{"formula": "HfNbCSn", "sg": "P-3m1", "case": "neutral Hf vacancy, 32-atom cell", "xc": "AM05", "near-Fermi-level density of states (DOS, window half-width ≈ 0.4 eV) [states/eV per atom]": 0.388}